First-principles data

According to HSE06@PBE, HfZrBr4Cl4 [P2] has a computed direct band gap of 4.365 eV.
At the HSE06@PBE level, AlGa2P3O12 [C2] (+2% uniaxial strain along [010]) shows a computed direct band gap of 6.633 eV.
According to HSE06@PBE, BaMg2P2 [P-3m1] (+2.4% biaxial strain in the (10-10) plane, other dimensions held) has a computed direct band gap of 2.312 eV.
According to HSE06@PBE, NaBiHf2O6 [Fm-3m] has a computed direct band gap of 2.447 eV.